{"compound": "amorphous SiO2 with 4.1 OH per nm²", "system": "reaction Ru(tmm)(CO)3 → Ru(tmm)(CO)2* + CO (Ru(tmm)(CO)3 = tricarbonyl(trimethylenemethane)ruthenium) at a full inhibitor layer of trimethoxy(phenyl)silane (bound by SiPh(OMe)3 + H* → SiC8H11O2* + CH4O; 2.1 per nm²), less one molecule per cell,, 1.45 nm² cell", "method": "r2SCAN+rVV10", "remark": "an unconfirmed saddle; one patch of a glass that a learned potential made; the reference layer relaxed to a lower form; the slab has a lower form", "interatomic distance between the reacting ruthenium and oxygen atoms at the transition state [Å]": 2.73, "interatomic distance between the reacting ruthenium and carbon atoms at the transition state [Å]": 2.81}
{"compound": "pristine Ru(0001)", "system": "reaction [C2H3O2]* + Ru(tmm)(CO)3 → [C2H3O2]Ru(tmm)(CO)2* + CO (Ru(tmm)(CO)3 = tricarbonyl(trimethylenemethane)ruthenium) at a full inhibitor layer of acetic acid (bound by AcOH → C2H3O2* + ½ H2; 7.6 per nm²), less one molecule per cell,, simulation cell cross-section 1.57 nm²", "method": "r2SCAN+rVV10", "remark": "an unconfirmed saddle", "interatomic distance between the reacting ruthenium and oxygen atoms at the transition state [Å]": 2.69, "interatomic distance between the reacting ruthenium and carbon atoms at the transition state [Å]": 2.69}
{"compound": "amorphous WO3 slab with a surface OH density of 4.1 per nm², modeling the native oxide on tungsten", "system": "reaction [C4H10O3P]* + Ru(tmm)(CO)3 → [C4H10O3P]Ru(tmm)(CO)2* + CO (Ru(tmm)(CO)3 = tricarbonyl(trimethylenemethane)ruthenium) at a full inhibitor layer of butylphosphonic acid (bound by BuPO3H2 + OH* → PC4H10O3* + H2O; 1.4 per nm²), less one molecule per cell,, simulation cell cross-section 1.46 nm²", "method": "r2SCAN+rVV10", "remark": "an unconfirmed saddle; one patch of a glass that a learned potential made", "interatomic distance between the reacting ruthenium and oxygen atoms at the transition state [Å]": 2.69, "interatomic distance between the reacting ruthenium and carbon atoms at the transition state [Å]": 2.69}
{"compound": "pristine Cu(111)", "system": "reaction [C2H3O2]* + Ru(dmbd)(CO)3 → [C2H3O2]Ru(dmbd)(CO)2* + CO (Ru(dmbd)(CO)3 = tricarbonyl(2,3-dimethylbutadiene)ruthenium) at a full inhibitor layer of acetic acid (bound by AcOH → C2H3O2* + ½ H2; 6.7 per nm²), less one molecule per cell,, simulation cell cross-section 1.48 nm²", "method": "r2SCAN+rVV10", "remark": "an unconfirmed saddle", "interatomic distance between the reacting ruthenium and oxygen atoms at the transition state [Å]": 2.65, "interatomic distance between the reacting ruthenium and carbon atoms at the transition state [Å]": 2.46}